monoclinic NaK₂H₃Cl₆ [C2/m] was studied in TM, where its electron effective mass m* equals 0.51 m_e. triclinic ordered BeSiP₀.₅Sb₀.₅As [P1] was studied in DFT-PBEsol (remark: doubtful: the gap is so narrow that the bands may be inverted), where its electron effective mass m* equals 0.19 m_e. Within TPSS, orthorhombic ordered CdS₀.₆Te₀.₄ [Imm2] is found to have an electron effective mass m* of 0.09 m_e. Within DFT-PBEsol, monoclinic PtLa₂MgO₆ [P2₁/c] (remark: doubtful) is found to have an electron effective mass m* of 1.95 m_e.